Computed values

r2SCAN+rVV10 predicts that a capacitor stack at 0 V (film: wurtzite Al0.86Sc0.14N (0001), both electrodes: N-terminated WN (0001)) (8 cation monolayers, alloy ordered with zigzag chains of the minor cation, misfit taken up by straining the NiAs-type WN, atomically abrupt interfaces, no domain walls) (remark: not checked against measurements) has a min. principal electrode strain for lattice matching to the film (tensile > 0) of -1.3 % and a higher principal epitaxial strain of the electrode on the film (tensile positive) of -1.0 %.
PBEsol on r2SCAN geometries gives Sb interstitial in a-Ta36Si14N50 (atom relaxed after insertion at the largest voids, unweighted mean over sites) (remark: the same calculation in r2SCAN missed its lab check; a learned potential made the glass; the glass settled further at some sites; an estimate, as the glass settled further at some sites; other atoms move most in some hops; single hops understate the barrier to diffusion) an E_sol(TS) of the lowest-barrier hop, ref. bulk Sb of 3.30 eV.
LAK on r2SCAN geometries gives a Ga atom (bonded to 5 O; 3.80 Å from the defect) at an O vacancy (charge +2; the missing O was bonded to 1 In and 2 Ga; nearest metals Ga at 1.8 Å, Ga at 2.3 Å, In at 2.5 Å, In at 3.1 Å and In at 3.4 Å) in indium gallium oxide (amorphous, 1 In per 1 Ga) (remark: such values missed their lab check; a learned potential made the glass) a ⁷¹Ga NMR quadrupolar coupling parameter C_Q of 13.0 MHz.
PBEsol on HSE06 geometries predicts that Ge on Al's site next to Hf on Al's site in α-Al2O3 (R-3c) (charge +1, spin 1/2, about C3 symmetry, nucleus: O with 4 Al at 1.86 to 1.98 Å, 4.91 Å from the atom with the most spin, mean of 3 alike) (remark: this charge is never the stable one) has an isotropic ¹⁷O HFCC of -4.42 MHz, a ¹⁷O anisotropic HFCC A_aniso (A∥ = A_iso + 2A_aniso) of -1.02 MHz, a ¹⁷O quadrupole coupling constant of 2.69 MHz and a site spin magnetisation (Voronoi-cell integration) of 0.006 electrons.
DFT-HSE06 predicts that vanadium (V, which isn't a vacancy) on Si's site in HfSiO4 (I41/amd) (remark: this method missed its lab check on levels) has a no-phonon line energy for electron trapping by the defect in charge state +1 of 4.02 eV, a relaxation energy for electron capture in charge state +1 of 1.29 eV, an average phonon energy for electron capture in charge state +1 of 101 meV, a Huang–Rhys factor (lower bound) for electron capture in the +1 charge state of 12.8, a classical ΔE_b for nonradiative electron capture at charge +1 of 1.46 eV and a photoluminescence peak energy for radiative recombination of a conduction-band electron with the defect in charge state +1 of 2.74 eV.
DFT-r2SCAN gives a Ga atom (bonded to 4 O; 3.88 Å from the defect) at interstitial H (charge -1; as a hydroxyl; nearest metals Ga at 2.4 Å, Zn at 2.4 Å, Zn at 2.5 Å, Zn at 2.6 Å and Zn at 2.7 Å) in amorphous Ga-Zn oxide (Ga:Zn = 1:2) (remark: such values missed their lab check; a learned potential made the glass; metals trap two of the electrons, and in HSE06 such forms are almost never as stable as charge +1) a ⁷¹Ga NMR quadrupolar coupling parameter C_Q of -19.5 MHz and an EFG tensor asymmetry of 0.32.
DFT-HSE06 gives N_O in alpha-quartz GeO2 (total spin moment of 1 μB in the +2 charge state and 2 μB in the +1 charge state, with a metastable structure in the +1 charge state) (remark: it has rearranged away from the named sites; the same atoms are lower as another defect; a lower electronic state was found; such values missed their lab check) a structural relaxation energy of the q = +2 state from the atomic positions of the q = +1 state of 1.82 eV, a Huang–Rhys factor for lattice relaxation after the charge-state change +1 → +2, evaluated in charge state +2 of 79, a ħΩ (charge +2, +2/+1 configuration coordinate) of 20 meV, a structural relaxation energy of the q = +1 state from the atomic positions of the q = +2 state of 1.94 eV, a Huang–Rhys factor for lattice relaxation after the charge-state change +2 → +1, evaluated in charge state +1 of 110 and a ħΩ (charge +1, +2/+1 configuration coordinate) of 16 meV.
ωB97M-V//r2SCAN+rVV10 predicts that the reaction Ga(CH3)3(g) → Ga(CH3)2* + CH3* (dissociative adsorption; Ga(CH3)2 goes to the N atom and CH3 to the Ga atom) at two bonded surface atoms (bare Ga and bare N) on clean GaAs (110) facet (surface cell area 1.35 nm²) (remark: not checked against measurements) has a reaction energy from separated reactants to product of -1.96 eV.